Calculated properties

According to r2SCAN, Li<sub>3</sub>Au<sub>3</sub>HF<sub>5</sub> (Cm) (remark: doubtful: the cell and its end members may not have kept one structure) has a mixing energy relative to LiAuH<sub>2</sub> and LiAuF<sub>2</sub> in the R-3m structure of -54.05 meV atom⁻¹.